Crystal & Symmetry & Theory & Remark & Heat of formation [eV/atom] \\
\hline
Sc6SiTe4S & C2/m & r2SCAN+rVV10 & - & -1.42 \\
RuIrNi4Si6 & Pmm2 & SevenNet-l3i5 (machine-learned potential) & - & -0.49 \\
Ba4Zr3O10 & I4/mmm & MACE-MPA-0 (machine-learned potential) & - & -3.31 \\
C18H4Cl4N4S4 & P-1 & r2SCAN+D3(BJ) & - & 0.03 \\
TaZr2C & Cmmm & r2SCAN & - & -0.36 \\
RbMg4Sb3 & P4/mmm & PBEsol+D3(BJ) & doubtful: it includes the strain energy of another functional's geometry & -0.43 \\
ScMnAu2 & P4/mmm & MACE-MPA-0 (machine-learned potential) & not the ground state & -0.40 \\
NiAs-type ZrTe & P63/mmc & SCAN & - & -0.93 \\